Simulation summary

| crystal | symmetry | system | functional | remark | substitution energy [eV] |
|---|---|---|---|---|---|
| ordered Ta0.5Nb0.5WSe4 | Pmm2, No. 25 | Bi_{Se} (site 3 of 4), 1 out of 16 | PBE | doubtful: it includes the strain energy of another functional's geometry | 1.91 |
| C | Fd-3m | Si substituting for C, 1 in 32 | r2SCAN | doubtful | 3.91 |
| magnesium telluride (MgTe) | Cmc21, No. 36 | Bi_{Te}, +1.5% biaxial strain in the (10-10) plane, 1/16 doping | MACE-MPA-0 (machine-learned potential) | - | 1.90 |
| As4Ga3In3P2 | P2, No. 3 | N_{P}, 1 out of 4 | PBE+D3(BJ) | - | 1.13 |
| marcasite-type RuSb2 | Pnnm | Sn substituting for Sb, 1 in 16 | PET-MAD-S 1.6+D3(BJ) (machine-learned potential) | - | 0.37 |
| SnGe | P3m1 | Pb substituting for Sn, 1 in 18 | r2SCAN | - | 0.43 |
| GST (Ge2Sb2Te5) | Cm, No. 8 | Al_{Ge} (site 2 of 2), 1 out of 8 | r2SCAN | doubtful: it includes the strain energy of another functional's geometry | -0.53 |
| ordered Ga0.5Al0.5P | P3m1, No. 156 | Mg_{Al} (site 2 of 3), 1 out of 9 | LDA | doubtful: it includes the strain energy of another functional's geometry | 1.36 |
| SSeSn | I41md, No. 109 | Bi_{Sn}, 1 out of 8 | PET-OMAD-S (machine-learned potential) | - | 0.92 |
| LuO8Ta2Y | C2, No. 5 | W_{Ta} (site 1 of 2), 1 out of 4 | r2SCAN | doubtful | 3.75 |
| beta-germanium nitride | - | C_{N} (site 2 of 2), 1 out of 16 | SevenNet-0 (machine-learned potential) | - | 2.31 |
| ordered Sn0.5Si2Ge1.5C | Cm, No. 8 | Bi_{Ge} (site 3 of 3), 1 out of 9 | r²SCAN+D3(BJ)-ATM | doubtful: it includes the strain energy of another functional's geometry | 1.82 |
| Pb3S2Se | P-1, No. 2 | As_{S} (site 3 of 3), 1 out of 12 | r2SCAN | doubtful | 1.70 |
| rutile-type silica | - | F_{O}, 1 out of 16 | PBEsol | - | 4.55 |
| MgCu2 | Fd-3m | Ni substituting for Cu, 1 in 16 | PET-OMat-S (machine-learned potential) | - | -0.09 |
| antiperovskite OPbSr3 | Pm-3m, No. 221 | Cl_{O}, 1 out of 7 | PBE | - | 3.04 |
| N2Sr2Zn | I4/mmm, No. 139 | Ag_{Zn}, 1 out of 5 | revPBE+D3(BJ) | doubtful: it includes the strain energy of another functional's geometry | 1.39 |
| Al6AsSb5 | Pm, No. 6 | Te_{Sb} (site 2 of 5), 1 out of 10 | PBEsol | - | 0.32 |
| ordered Li3OCl0.5Br0.5 | P4/mmm, No. 123 | Mg_{Li} (site 2 of 3), 1 out of 18 | r2SCAN | - | 2.54 |
| SnGeSiN4 | Pm | Bi substituting for Ge (site 2 of 2), 1 in 4 | PBE | doubtful: it includes the strain energy of another functional's geometry | 2.81 |
| Pt2Th | Fd-3m, No. 227 | La_{Th}, 1 out of 8 | PBEsol | - | -0.14 |
| ordered W0.5Mo0.5B2 | R3m, No. 160 | Se_{B} (site 2 of 4), 1 out of 16 | SevenNet-l3i5 (machine-learned potential) | - | 3.48 |
| AgCl6LiTc | R3, No. 146 | Ni_{Li}, 1 out of 4 | MACE-MPA-0 (machine-learned potential) | - | 2.90 |
| TiSiC2 | R3m | B substituting for C (next to 1 Si and 3 Ti), 1 in 14 | PBE | doubtful: it includes the strain energy of another functional's geometry | 2.36 |
| AlGa3N4 | P3m1 | S substituting for N (site 4 of 4), 1 in 16 | SevenNet-l3i5 (machine-learned potential) | - | 1.47 |
| AlB6N7 | R3, No. 146 | C_{N} (site 2 of 3), 1 out of 28 | LDA | doubtful: it includes the strain energy of another functional's geometry | 5.15 |
| rock-salt ScS | Fm-3m | Br substituting for S, 1 in 16 | vdW-DF-cx | doubtful: it includes the strain energy of another functional's geometry | 2.13 |
| InP | I-4m2 | Zn substituting for In, under +2% of biaxial strain in the (001) plane, 1 in 16 | PBE+D3 | doubtful: it includes the strain energy of another functional's geometry | 0.40 |
| GeSi3O8 | P2/m | Al substituting for Si (site 1 of 2), 1 in 12 | PBEsol | - | 0.87 |
| AsIn6P5 | P1, No. 1 | Se_{P} (site 4 of 5), 1 out of 10 | PET-MAD-S 1.6+D3(BJ) (machine-learned potential) | - | -0.42 |
| ordered PbS0.25Se0.75 | R-3m, No. 166 | Bi_{Se} (site 1 of 2), 1 out of 12 | PBEsol | - | 2.09 |
| Si4GeSn3 | Cm | Sb substituting for Ge, 1 in 4 | rVV10 | doubtful: it includes the strain energy of another functional's geometry | 0.58 |